At the r2SCAN+rVV10 level, the reaction Ru(tmm)(CO)3 → Ru(tmm)(CO)2* + CO (Ru(tmm)(CO)3 = tricarbonyl(trimethylenemethane)ruthenium) on bare amorphous HfO2 (1.19 nm² cell) (remark: one patch of a glass that a learned potential made) shows a Bader charge of the reacting O atom at the transition state of -1.26 e, a Bader charge of the reacting Ru atom at the transition state of 0.93 e and a Bader charge of the reacting C atom at the transition state of 1.15 e.
According to r2SCAN+rVV10, the reaction O-H* + HfCl4 → O-HfCl3* + HCl at a full inhibitor layer of phenylphosphonic acid (bound by PhPO3H2 + OH* → PC6H6O3* + H2O; 3.4 per nm²), less one molecule per cell, on a-SiO2 with an OH site density of 4.1 sites/nm² (1.45 nm² supercell) (remark: one patch of a glass that a learned potential made; the slab has a lower form) has a Bader charge of the reacting O atom at the transition state of -1.53 e, a Bader charge of the reacting H atom at the transition state of 0.39 e, a Bader charge of the reacting Hf atom at the transition state of 2.56 e and a Bader charge of the reacting Cl atom at the transition state of -0.37 e.